DFT results

## Zr3CN2 (C2/m)
LDA results
remark: doubtful: it includes the strain energy of another functional's geometry
ΔE relative to the C2/m ordered structure (44% unlike pairs): 8.840 meV per atom